Simulation summary

At the r²SCAN+rVV10//rev-vdW-DF2 level, the reaction Ru(C2H5)Cp(CO)2* → RuCp(CO)2* + C2H5* on Ru(10-15) precovered with 8.9 CO per nm² (supercell area of 1.69 nm²) (remark: the same calculation in rev-vdW-DF2 missed its lab check on clean surfaces' barriers; the barrier may be far too high, as the path may not begin at the reactant's lowest pose; any barrier to entering the layer is left out) shows an energy of the transition state relative to the gas-phase reactant of -2.00 eV. According to optB88-vdW//rev-vdW-DF2, MoOCl₃(ads) → MoOCl₂(ads) + Cl(ads) on Si-terminated Mo₅Si₃(110) (remark: the same calculation in rev-vdW-DF2 missed its lab check; the barrier may be too low, as DFT didn't follow the whole path) has an energy of the transition state relative to the gas-phase reactant of -3.17 eV. According to r²SCAN+rVV10//rev-vdW-DF2, the reaction SiH2I2* → SiHI2* + H* on Si-terminated tetragonal MoSi2(112) precovered with 4.0 PF3 per nm² (1.24 nm² cell) (remark: the same calculation in rev-vdW-DF2 missed its lab check on clean surfaces' barriers; the layer has a lower arrangement that the search missed; the surface itself rearranges; the layer rearranges into a lower form than its reference; the search may have missed a lower arrangement of the layer; only an estimate, as no saddle converged) has an energy of the transition state relative to the gas-phase reactant of 0.44 eV. According to RPBE//rev-vdW-DF2, MoCl₄(a) → MoCl₃(a) + Cl(a) on the Mo(321) surface with a preadsorbed chlorine density of 7.2 atoms/nm² (supercell area of 1.11 nm²) (remark: the saddle has no imaginary mode on a rigid slab; the layer rearranges into a higher form than its reference, and a lower one may exist; the saddle is mainly another motion than the bond's breaking; the top lies below the separated reactants or products) has an energy of the transition state relative to the gas-phase reactant of 0.20 eV and an energy of the transition state less that on the clean surface, both relative to the gas of 3.92 eV. At the r²SCAN+rVV10//rev-vdW-DF2 level, the reaction Ni(tmeda)Cl2* → Ni(CH3N(CH3)CH2CHN(CH3)CH3)Cl2* + H* on Al/Ni-terminated NiAl(110) precovered with 21.9 Ni per nm² (1.64 nm² cell, tmeda: tetramethylethylenediamine) (remark: the same calculation in rev-vdW-DF2 missed its lab check on clean surfaces' barriers; may include the slab's own magnetism; the barrier may be too low, as DFT didn't follow the whole path; may be bound too weakly, as this method favours another spin) shows an energy of the transition state relative to the gas-phase reactant of -1.23 eV and an energy of the transition state less that on the clean surface, both relative to the gas of -2.06 eV. At the RPBE//rev-vdW-DF2 level, the reaction AlH3(N(CH3)3)* → AlH2(N(CH3)3)* + H* on Al-terminated Al3Ta(110) precovered with 8.6 CH3O per nm² (supercell area of 1.4 nm²) (remark: the layer has a lower arrangement that the search missed; the surface itself rearranges; the layer rearranges into a higher form than its reference, and a lower one may exist; any barrier to entering the layer is left out; only an estimate, as no saddle converged) shows an energy of the transition state relative to the gas-phase reactant of 1.55 eV. At the rev-vdW-DF2 level, the reaction HCOOH* → HCO* + OH* on Rh(211) precovered with 1.7 (Cp) per nm² (supercell area of 1.78 nm²) (remark: this method missed its lab check on clean surfaces' barriers; the search may have missed a lower arrangement of the layer; any barrier to entering the layer is left out) shows an energy of the transition state relative to the gas-phase reactant of -0.36 eV. At the RPBE//rev-vdW-DF2 level, Cl loss from Si₂Cl₆* to give SiCl₂SiCl₃* and Cl* on the Si-terminated (110) facet of Mo₃Si already carrying 5.9 Br adatoms per nm² (supercell area of 1.35 nm²) (remark: DFT didn't follow the whole path) shows an energy of the transition state relative to the gas-phase reactant of 2.63 eV.